## BeCdSe2 in Pmc21, (110) surface, 13.5 Å film
PBEsol+D3(BJ) results
E<sub>vac</sub> − E<sub>CBM</sub>: 3.95 eV

## Ti2Mo2S7Te in P3m1, In substituting for Ti (3-fold site), 1 in 8
HSE06+D3(BJ) results
electronic DOS in a window of about ±0.4 eV centered on the Fermi energy: 0.175 states/eV per atom
spin polarization near E<sub>F</sub>: 10.42 %
net spin magnetisation per cell: 1.461 μ_B
largest single-site spin moment (m<sub>max</sub>): 0.316 μ_B

## LaGa2Ge2 in P-3m1
HSE06 results
electronic DOS in a window of about ±0.4 eV centered on the Fermi energy: 0.274 states/eV per atom

## rock-salt InAs in Fm-3m, S substituting for As, 1 in 16
r2SCAN results
remark: doubtful
electronic DOS in a window of about ±0.4 eV centered on the Fermi energy: 0.482 states/eV per atom

## Cd<sub>6</sub>S<sub>2</sub>Se<sub>3</sub>Te in Cm, As<sub>Se</sub> defect (site 2 of 3), 1 in 9
HSE06 results
calculated largest energy gap near the Fermi level: 1.093 eV
calculated occupied-unoccupied gap: 0.000 eV

## SrCuAs in P-6m2, (11-20) slab, 10.4 Å film
LDA results
work function φ: 3.58 eV

## body-centered cubic molybdenum, Rh<sub>Mo</sub> defect, 1 in 32
PBEsol results
electronic DOS in a window of about ±0.4 eV centered on the Fermi energy: 0.718 states/eV per atom

## CaMgAl4 in F-43m
PET-OMAD-S (machine-learned potential) results
Hill-averaged shear modulus G<sub>H</sub>: 20.94 GPa
polycrystalline Young's modulus (Hill): 55.83 GPa
elastic stiffness coefficient c<sub>11</sub>: 85.30 GPa
elastic stiffness coefficient c<sub>12</sub>: 41.15 GPa
elastic stiffness coefficient c<sub>44</sub>: 20.21 GPa
ν (Hill average): 0.333

## Fe3Ge in Pm-3m, As substituting for Ge, 1 in 8
PBEsol results
electronic DOS in a window of about ±0.4 eV centered on the Fermi energy: 1.006 states/eV per atom
spin polarization near E<sub>F</sub>: -49.62 %
largest single-site spin moment (m<sub>max</sub>): 2.101 μ_B

## Y<sub>2</sub>Pd<sub>6</sub>B in R-3m, (0001) slab, 18.5 Å film
HSE06 results
work function φ: 4.28 eV

## V5W2Cr in I4/mmm, (100) surface, 4.2 Å film
HISS results
remark: doubtful: it includes the strain energy of another functional's geometry
γ<sub>surf</sub>: 3.30 J m-2

## BaCuP<sub>2</sub>O<sub>7</sub> in P-1
r2SCAN results
largest single-site spin moment (m<sub>max</sub>): 0.732 μ_B

## Ca<sub>2</sub>Ni<sub>3</sub>O<sub>8</sub> in C2/m, (110) slab, 5.0 Å film
HSEsol results
calculated energy gap: 1.93 eV

## ordered Cd<sub>0.2</sub>Hg<sub>0.8</sub>Se<sub>0.2</sub>Te<sub>0.8</sub> in Imm2
HISS results
calculated energy gap: 0.41 eV

## MgSc<sub>2</sub>CSb in P2/m, B<sub>C</sub> defect, 1 in 6
r2SCAN results
energy of substitution: 0.76 eV

## Zr<sub>5</sub>NiSb<sub>3</sub> in P6<sub>3</sub>/mcm, Zn<sub>Ni</sub> defect, 1 in 4
PET-OMat-S (machine-learned potential) results
energy of substitution: 0.07 eV

## ZrRuNiIn in F-43m, (110) slab, 9.0 Å film
r2SCAN results
mean nearest-neighbour (NN) spacing: 2.634 Å
film thickness t from the outermost nuclear positions: 7.268 Å
separation of the closest pair of atoms: 2.567 Å

## YVGe in P4/nmm
PBEsol results
electronic DOS in a window of about ±0.2 eV centered on the Fermi energy: 0.731 states/eV per atom
spin polarization near E<sub>F</sub>: 19.53 %
largest single-site spin moment (m<sub>max</sub>): 0.207 μ_B

## ordered Ba<sub>0.75</sub>Ca<sub>0.25</sub> in P-6m2, (11-20) slab, 8.4 Å film
WC results
remark: doubtful: a label or description may not fit the structure that was computed
electronic DOS in a window of about ±0.2 eV centered on the Fermi energy: 1.600 states/eV per atom

## In<sub>7</sub>P<sub>2</sub>As<sub>3</sub>Sb<sub>2</sub> in Cm
HSE06 results
calculated occupied-unoccupied gap: 0.000 eV

## manganese tetrachloride in C2/c, Cl<sub>i</sub><sup>0</sup> defect, 30-atom cell
rVV10 results
calculated occupied-unoccupied gap: 0.236 eV

## In2AlNAs2 in P3m1, (11-20) surface, 5.9 Å film
HSE06 results
remark: doubtful: it includes the strain energy of another functional's geometry
γ<sub>surf</sub>: 0.59 J m-2

## La<sub>4</sub>Ag<sub>3</sub>Sn in I4/mmm, (100) slab, 5.4 Å film
PET-OMat-S (machine-learned potential) results
γ<sub>surf</sub>: 0.64 J m-2

## TiCoSi in P-62m, In substituting for Ti, 1 in 9
HSE06 results
energy of substitution: 3.16 eV

## barium magnesium fluoride in Cmc2<sub>1</sub>, Cu<sub>Mg</sub> defect, 1 in 4
r2SCAN results
net spin magnetisation per cell: 1 μ_B
largest single-site spin moment (m<sub>max</sub>): 0.789 μ_B

## ordered In<sub>0.75</sub>Ga<sub>0.25</sub>Te<sub>0.25</sub>Se<sub>0.5</sub>S<sub>0.25</sub> in Pm
r2SCAN results
remark: doubtful: it includes the strain energy of another functional's geometry
energy relative to the composition-weighted average of In<sub>4</sub>TeSe<sub>2</sub>S and Ga<sub>4</sub>TeSe<sub>2</sub>S in their Pm forms: -0.053 meV/atom

## HfVS2Se2 in Pm, sheet, 2 layers
rVV10 results
remark: doubtful
work function φ: 5.81 eV

## MnP-type platinum silicide, (110) slab, 4.5 Å film
PBEsol results
work function φ: 5.08 eV
measured: PtSi (Pnma): work function 5.4 eV (300 K)

## PdAu<sub>4</sub>SnAs<sub>2</sub> in Immm
HSE06 results
heat of formation: -0.01 eV/atom

## BaCeN<sub>2</sub> in P6<sub>3</sub>/mmc, (11-20) slab, 5.5 Å film
HISS results
E<sub>vac</sub> − E<sub>CBM</sub>: 1.09 eV

## TiNb<sub>2</sub>AlC<sub>3</sub> in R3m, vanadium-on-Nb substitution (6-fold site), 1 in 8
mBEEF results
electronic DOS in a window of about ±0.4 eV centered on the Fermi energy: 0.432 states/eV per atom

## Eu2O2S in P-3m1, (11-20) surface, 7.7 Å film
PBEsol results
mean nearest-neighbour (NN) spacing: 2.336 Å
film thickness t from the outermost nuclear positions: 5.922 Å
separation of the closest pair of atoms: 2.190 Å